First-principles data

- HfCo₂Si₂ [I4/mmm]: r²SCAN with spin–orbit coupling (remark: not checked against measurements) ħ²ω_p² (Drude, E ∥ a) 13.9 eV², ħ²ω_p² (Drude, E ∥ c) 31.9 eV²
- NiCuSb₂ [P-3m1]: r²SCAN with spin–orbit coupling (remark: not checked against measurements) ħ²ω_p² (Drude, E ∥ a) 43.1 eV², ħ²ω_p² (Drude, E ∥ c) 25.7 eV²